Compound  Case  Theory  Shortest bond length between an C atom of the adsorbate and an Co atom of the surface [Å]
acetone adsorbed on bare Co(0001)  associative (non-dissociative) adsorption at 1.19 nm⁻²  rev-vdW-DF2  2.01